We ran HSE06 hybrid DFT on the vacancy-hydrogen pair (V_{Si}–H_{i}) in sinoite (Si2N2O) (in its lowest form at each charge) (remark: the supercell may bias an open shell's anisotropy; not checked against measurements) and found that its E_f(strained) − E_f(unstrained) for q = -2 at E_F = E_VBM, hydrostatic ΔV/V_0 = -1.5% is 95 meV, its E_f(strained) − E_f(unstrained) for q = -2 at E_F = E_VBM, hydrostatic ΔV/V_0 = +1.5% is -100 meV, its E_form(ε_biax = -2%) − E_form(ε_biax = 0), (001) plane, q = -2, E_F = E_V is 152 meV, its E_form(ε_biax = +2%) − E_form(ε_biax = 0), (001) plane, q = -2, E_F = E_V is -249 meV, its strain-induced shift in formation energy for charge state q = -2 with E_F at the valence band maximum, uniaxial stress along [100], ε = -1% is 65 meV and its strain-induced shift in formation energy for charge state q = -2 with E_F at the valence band maximum, uniaxial stress along [100], ε = +1% is -84 meV. When the reaction O-H* + MoCl5 → O-MoCl4* + HCl at a full inhibitor layer of pivalic acid (bound by tBuCOOH + OH* → C5H9O2* + H2O; 2.8 per nm²), less one molecule per cell, on amorphous SiO2 with 4.1 OH per nm² (1.45 nm² cell, gas at 10 Pa) is calculated with transition-state theory on HSE06-D3(BJ)//r2SCAN+rVV10 (remark: not checked against measurements; one patch of a glass that a learned potential made; the slab has a lower form; with estimated vibrations), the log10 of the net rate per site in s⁻¹ at 250 °C, ignoring competing reactions is -0.4, the log10 of the net rate per site in s⁻¹ at 400 °C, ignoring competing reactions is -0.4 and the log10 of the net rate per site in s⁻¹ at 550 °C, ignoring competing reactions is -0.4. We ran PBEsol ΔSCF on r2SCAN geometries on a titanium atom occupying a tungsten lattice site in 2H-WSe2 (2H polytype, at the measured lattice, charge -2, atom: Se with 1 Ti at 2.52 Å and 2 W at 2.53 Å, 2.5 Å from the defect) (remark: such values missed their lab check, which had only other elements) and found that its Se 3d XPS chemical shift relative to the defect-free host is -1.18 eV. We ran scalar-relativistic LDA on an isolated pair of neutral Mg and Co atoms (lowest electronic state found, classical scattering by the repulsive part of the potential, by centre-of-mass energy) (remark: not checked against measurements) and found that its elastic momentum-transfer cross section Q_m at 100 eV is 2.73 Å², its elastic momentum-transfer cross section Q_m at 300 eV is 1.61 Å², its elastic momentum-transfer cross section Q_m at 1000 eV is 0.759 Å² and its elastic momentum-transfer cross section Q_m at 3000 eV is 0.350 Å². We ran r2SCAN+rVV10 on tetragonal (P42/nmc) Hf0.5Zr0.5O2 co-doped with Y on 6.25% and Ga on 6.25% of the cation sites, with compensating vacancies on 3.12% of the O sites (stress-free, one quasi-random Hf14Zr14Y2Ga2O62 cell) (remark: this method missed its lab check; the tetragonal cell is distorted, and is tetragonal only on average; the cell is held, and may deform if free) and found that its mean static relative permittivity at constant strain is 35.8, its smallest principal value of ε_r^S (static) is 21.4, its middle eigenvalue of the static dielectric tensor at fixed strain is 41.6 and its largest eigenvalue of the static dielectric tensor at fixed strain is 44.5. We ran r2SCAN meta-GGA on a Ga vacancy with added 2 H near the interface of amorphous SiO2 on amorphous InGaZnO4 (2.6 Å into the amorphous InGaZnO4 from interface 1) (remark: one site in one model; a metastable level in HSE06; the glass itself may hold the carrier; includes a wider rearrangement of the stack; an unsure charge correction; the same calculation in HSE06 missed its lab check) and found that its thermodynamic charge-state transition energy (+4/+3) measured from the valence band top of amorphous InGaZnO4 is 0.45 eV. We ran TASK on r2SCAN geometries on the (111) ISF in ZnS [#216] (under 2% tensile biaxial strain in the plane, repeated every 52 Å) (remark: not checked against measurements; a shift away from the gap comes only from the repetition) and found that its theoretical decrease in band gap is -0.017 eV, its ΔE_VBM (E_VBM minus that of the perfect crystal) is -0.006 eV and its CBM shift relative to the perfect crystal is 0.012 eV. When the aqueous cleavage of the Ga-O bond of Ga(OH)2(H2O)-OGa(OH)2(H2O) (a cluster model of Ga2O3) by H2PO4⁻ (3 further explicit waters, etchant at 1 mol/L, an alternative to the lowest path found, a path on which the metal first binds the new group) is calculated with PBE0-D3(BJ)/SMD//B3LYP-D4 (remark: this method missed its lab check; the metal has fewer neighbors than in many solids, so may react far more easily than its film; the metal may hold too few waters; ωB97M-V's barriers on metals are below measured ones; forms with a further bridge, which can be much lower, were left out), the effective activation Gibbs energy at 25 °C (maximum rise above the lowest preceding minimum, reactants included) is 31.7 kJ/mol. We ran r2SCAN+rVV10 on a substrate-free HfO2 film with a thickness of 8 cation layers, cut parallel to the (011) plane of the polar Pca21 crystal (polar axis c, with 3 H2O taken up on each face per 37 Å² cell) (remark: not checked against measurements) and found that its mean Bader charge of the cations in cation layer 1 from the face the polarization points toward is 2.66 e, its mean Bader charge of the cations in cation layer 2 from the face the polarization points toward is 2.66 e, its mean Bader charge of the cations in cation layer 3 from the face the polarization points toward is 2.66 e, its mean Bader charge of the cations in cation layer 4 from the face the polarization points toward is 2.66 e, its mean Bader charge of the cations in cation layer 5 from the face the polarization points toward is 2.66 e and its mean Bader charge of the cations in cation layer 6 from the face the polarization points toward is 2.66 e. We ran HSE06-D3(BJ)//r2SCAN+rVV10 on the reaction Y* + 3 F* + CH3OH(g) → Y vacancy + YF2(OCH3)(g) + HF(g) at a top Y atom (originally bonded to 8 F) on YF3 (010) surface (1.66 nm² cell) (remark: r2SCAN+rVV10 missed its lab check on which materials etch) and found that its overall reaction energy, normalized per atom removed is 6.49 eV. When a Zn atom (bonded to 4 O; 3.43 Å from the defect) at an O vacancy (charge 0; the missing O was bonded to 1 In, 1 Ga and 1 Zn; nearest metals Zn at 1.4 Å, Ga at 1.7 Å, In at 1.9 Å, Zn at 2.8 Å and Zn at 3.4 Å) in amorphous InGaZnO4 of low density (5.53 g/cm³) is calculated with r2SCAN meta-GGA (remark: not checked against measurements; a learned potential made the glass; with the core hole its sign may differ), the initial-state zinc 1s core-electron binding energy minus its mean value in the film without defects is 0.02 eV and the initial-state Zn 1s core-level binding energy shift relative to the same atom in the defect-free structure is 0.04 eV. When a cluster of 4 Ru atoms on the bare AlN(10-10) surface (unreacted with the surface) is calculated with rev-vdW-DF2 (remark: the same calculation in r2SCAN+rVV10 missed its lab check; a larger cell may hold a lower, longer shape; its magnetic state differs between methods), the energy of the heaped or upright form less the flat-lying form is 0.78 eV.